DFT results

- intermetallic LuNi5 (P6/mmm): r2SCAN+DMFT at 600 K with a fixed double counting, paramagnetic DMFT gap in the paramagnetic phase 0.0 eV, largest equal-time local moment along one axis in DMFT 1.01 μB, largest dynamically screened local magnetic moment along a single axis in the paramagnetic phase (DMFT) 0.15 μB
- intermetallic RhPt3 (I4/mmm), double counting: fixed, kelvin: 600: r2SCAN+DMFT at 600 K with a fixed double counting, paramagnetic DMFT gap in the paramagnetic phase 0.0 eV, mass enhancement m*/m from DFT+DMFT 1.10
- NaMn3Te6 (P-3m1): r2SCAN+DMFT at 600 K with a fixed double counting, paramagnetic DMFT gap in the paramagnetic phase 0.0 eV, largest equal-time local moment along one axis in DMFT 3.70 μB, long-time local moment from DMFT 3.52 μB
- intermetallic FeIr4 (I4/m): PBEsol+DMFT at 600 K with a fixed double counting, paramagnetic DMFT gap in the paramagnetic phase 0.0 eV, mass enhancement m*/m from DFT+DMFT 2.11, DMFT electronic specific heat coefficient per formula unit 31.0 mJ/(mol K²), largest equal-time local moment along one axis in DMFT 2.34 μB, largest dynamically screened local magnetic moment along a single axis in the paramagnetic phase (DMFT) 1.65 μB